{"compound": "a-B16Cr10Fe74", "method": "r2SCAN", "remark": "a learned potential made the glass", "mass density [g/cm^3]": 7.304, "CN_avg": 12.4, "mean bond distance [Å]": 2.508, "ΔEf [eV/atom]": 0.0981}